First-principles data

AgLi₄Cl₃Br₂ [Immm, No. 71] was studied in r²SCAN, where its electron effective mass equals 0.53 electron masses. Within LDA, Al₂Ga₂InAs₅ [Cm, No. 8] is found to have an electron effective mass of 0.05 electron masses. Within PW91, ZrHfY₂O₇ [Imma, No. 74] is found to have an electron effective mass of 0.70 electron masses. Ga4ScAl3O12 [P1] was studied in r²SCAN+rVV10, where its electron effective mass equals 0.35 electron masses. Mg₆AsP₂Br₃ [R32, No. 155] was studied in GGA-PBEsol, where its electron effective mass equals 0.22 electron masses. Al₄GaInP₆ [P3m1, No. 156] was studied in GGA-PBEsol, where its electron effective mass equals 0.34 electron masses. SnZrSi₂O₈ [Immm, No. 71] was studied in GGA-PBE, where its electron effective mass equals 0.34 electron masses. Within GGA-PBEsol, GaIn₂Al₂As₅ [Pm, No. 6] is found to have an electron effective mass of 0.04 electron masses.